First-principles data

[r²SCAN] VB3 [R-3m], (11-20) surface, 7.3 Å film: density of states within about 0.2 eV of the Fermi energy = 0.296 states/eV per atom
[vdW-DF2] NbMo2Se6 [Cm, No. 8]: density of states within about 0.4 eV of the Fermi energy = 0.435 states/eV per atom
[DFT-LDA] GaSiO3 (10-11) [P-31m, No. 162], 10.1 Å film: electron affinity = 4.1 eV
[GGA-PBEsol] BaPt4Si4 [I4/m], (100) surface, 8.4 Å film: surface energy per unit area = 1.4 J m⁻²
[r²SCAN+SOC] Mg3S2Se (1 0 0) [Immm, No. 71], 3.7 Å film: ionization energy = 5.7 eV
[DFT-LDA] Cs4TlCl5 [I4], (110) surface, 7.6 Å film (remark: doubtful: it includes the strain energy of another functional's geometry): surface energy per unit area = 0.2 J m⁻²
[r²SCAN] BaMgZnGa2 [I-4m2], Al substituting for Ga, 25% Al: lattice parameter along the a axis = 4.608 Å, c-axis lattice parameter = 11.29 Å, average bond length at the dopant site (5 nearest neighbors) = 2.756 Å, volume change per atom = 1.237 %
[DFT-LDA] wurtsalt ZnZrN2 (11-20) [P3m1, No. 156], 8.2 Å film: electron affinity = 2.6 eV
[optB88-vdW] MgScGa (10-10) [P6_3/mmc, No. 194], 16.4 Å film: workfunction = 3.9 eV
[r²SCAN] HfZrAg2 (1 1 0) [P4mm, No. 99], 4.8 Å film: surface energy per unit area = 1.6 J m⁻²
[r²SCAN+rVV10] Fe2Ga2S5 [P6_3/mmc, No. 194] (remark: not the ground state): average volume per atom = 19 Å³/atom
[GGA-PBEsol] TaAg2 [P6/mmm, No. 191]: average volume per atom = 17 Å³/atom